Simulation summary

GaAl3O6 (Ia-3) / HSE06 / formation enthalpy -2.8 eV per atom
Mg4BeSi10O25 (Cmme, No. 67) / LDA / electronic dielectric constant 2.34 / min ω_opt(Γ) -32 1/cm / maximum phonon frequency ω_max at Γ (with NAC) 1252 1/cm
Al2SiSe (I-42d, No. 122) / r2SCAN / crystal density 2.85 g/cm^3 / energy relative to competing phases 71 meV per atom / cohesive energy per atom 3.96 eV per atom
ScSe2 (C2/m, No. 12) / HSE06 / minimum vertical separation between the two lowest conduction bands near the CBM (HSE06, up to 5 eV) 0.69 eV / limited electron density-of-states effective mass (HSE06) 0.83 m_e
WO2F (P3121, No. 152) / r2SCAN / net spin moment 0.0 μ_B/atom
germanium tetrabromide (GeBr4) (P-43m, No. 215), carriers: electrons / PBEsol, with HSE06's band energies / μ_e (best axis, full e–ph matrix elements) 67 cm² V⁻¹ s⁻¹ / electron weighted mobility μ_w (mobility × DOS mass^(3/2)) 29 cm² V⁻¹ s⁻¹ / electron transport relaxation time τ_e 20 fs / thermopower magnitude at an electron density of 10¹⁸ cm⁻³ from the same model 390 uV/K / share of electron resistivity from LA and TA phonon scattering (nearest 5%) 20 % / m*_DOS (electrons, HSE06 bands) 0.58 m_e
NaBaHgBi (F-43m, No. 216), carriers: holes / a thermal average over PBEsol's bands (fitted to HSE06's, with spin-orbit coupling) / hole conductivity effective mass (HSE06 bands) 0.210 m_e
Be6SiO8 (P-42m, No. 111) / r2SCAN / formation enthalpy -2.9 eV per atom
ScAsSe3 (I4/m, No. 87) / r2SCAN+rVV10 / formation enthalpy -1.0 eV per atom
Bi2SF4 (R3m, No. 160), (0001)-oriented surface / r2SCAN+rVV10 / E_surf 0.6 J/m²
Zr3B4Se (P-6m2, No. 187), spin-orbit: if heavy / phonons alone in r2SCAN, at 300 K / phonon-limited electrical resistivity at 300 K (r2SCAN, including any spin-orbit correction) 11.94 μΩ cm / r2SCAN electron mean free path at 300 K, including any spin-orbit correction 28.1 nm
tetragonal strontium titanate / r2SCAN+rVV10 / net spin moment 0.0 μ_B/atom
Cu6ZnAl (Fm-3m, No. 225) / r2SCAN / crystal density 8.18 g/cm^3 / energy relative to competing phases 5 meV per atom / cohesive energy per atom 3.69 eV per atom / density of states at the Fermi level 0.29 per eV per atom
LiCu2Sn (P63/mmc, No. 194), spin-orbit: if heavy / the Boltzmann equation for a metal (r2SCAN, scaled by Ziman's formula, with PBEsol's spin-orbit correction) / Ziman resistivity ρ_e-ph at T = 77 K (r²SCAN plus SOC correction, if any) 1.29 μΩ cm
Mg2MnF6 (P42/mnm, No. 136), temperature: 300 / Boltzmann equation in PET-OMat, on a structure that the potential relaxed and DFT didn't (remark: without scattering by spins) / κ_ph,b (300 K, MLIP + BTE) 7.57 W/m-K / κ_L,c(300 K) from MLIP + phonon BTE 8.07 W/m-K
Cu5Zn4Al (R-3m, No. 166) / phonons alone in r2SCAN, at 300 K / mean free path of conduction electrons at 300 K with the r2SCAN meta-GGA 19.4 nm